## Ru (P63/mmc, #194), magnesium atoms randomly occupying ruthenium lattice sites, c = 12.0/100 per lattice site
DFT (PBEsol) results
typical Mg–Mg nearest-neighbor distance: 2.72 Å
typical nearest-neighbor distance from Mg to Ru: 2.65 Å
typical Ru–Ru nearest-neighbor distance: 2.59 Å